Computed values

Q: What does HSE06 with spin-orbit coupling give for tellurium tetrafluoride [P212121]?
A: The ΔE_valley (VBM, HSE06) is 0.000 meV and the Eg^dir − Eg (HSE06+SOC) is 0.00 eV.